| Crystal | Symmetry | System | Functional | Remark | Surface energy σ [J m-2] |
|---|---|---|---|---|---|
| Ca5LaN4 | C2/m | (010) surface plane, 5.4 Å slab | DFT (PBEsol) | - | 1.1 |
| NbCo2Cu | Fm-3m | (110) surface plane, 4.1 Å slab | DFT (r2SCAN) | - | 2.5 |
| HfTiCu3 | P4/nmm | (100) surface plane, 4.8 Å slab | hybrid DFT (HSE06) | doubtful: it includes the strain energy of another functional's geometry | 2.1 |
| YAlN2 | Pna2_1 | (010) surface plane, 14.0 Å slab | hybrid DFT (HSE06) | - | 1.5 |
| ZnHfN2 | R-3m | (11-20) surface, 5.0 Å film | PET-OMAD-S (machine-learned potential) | - | 1.6 |
| Ti2Ru | Cmcm | (010) surface plane, 19.8 Å slab | DFT (r2SCAN) | - | 2.5 |
| Rb2AgNbS4 | Fddd | (010) surface plane, 16.9 Å slab | hybrid DFT (HSE06) | - | 0.2 |
| In2Ga2PSb3 | P3m1 | (11-20) surface plane, 10.8 Å slab | PET-OMat-S (machine-learned potential) | - | 0.3 |
| YRh2Bi2 | Pmmn | (010) surface plane, 9.5 Å slab | rev-vdW-DF2 | doubtful: it includes the strain energy of another functional's geometry | 0.9 |
| TiPdNiGa | F-43m | (110) surface plane, 4.2 Å slab | vdW-DF-cx | doubtful: it includes the strain energy of another functional's geometry | 1.8 |
| Nb2IrSi2 | P4/mbm | (100) surface, 12.2 Å film | DFT (PBEsol) | - | 2.7 |
| TiW3 | Fm-3m | (110) surface plane, 11.1 Å slab | hybrid DFT (HSE06) | doubtful: it includes the strain energy of another functional's geometry | 3.2 |
| BaPdTe | I4_1md | (100) surface plane, 9.2 Å slab | DFT (r2SCAN) | - | 0.8 |
| MnNiCu2 | I-4m2 | (100) surface plane, 3.6 Å slab | PET-OMat-S (machine-learned potential) | - | 1.8 |
| In4SbTe3 | I4/mmm | (100) surface plane, 12.3 Å slab | PET-OMAD-S (machine-learned potential) | - | 0.2 |
| Sr2ZrO4 | Pbam | (010) surface plane, 15.3 Å slab | DFT (r2SCAN) | - | 1.3 |